Simulation summary

Task: estimate the LAK result for the (110) surface of KF in Pm-3m (6.7 Å film).
Answer: electron affinity (EA) 0.44 eV

Q: What does PBEsol+D3(BJ) give for the (11-20) face of sodium cadmium phosphide (NaCd4P3) in R-3m (6.5 Å slab)?
A: The electron affinity (EA) is 4.45 eV.

Q: What does PBEsol give for the Mg2Cd3S3Se2(100) surface in Imm2 (8.3 Å slab)?
A: The electron affinity (EA) is 4.07 eV.

Task: estimate the r²SCAN result for the (001) face of cesium protactinium fluoride (Cs2PaF7) in C2/c (7.0 Å slab).
Answer: electron affinity (EA) 3.26 eV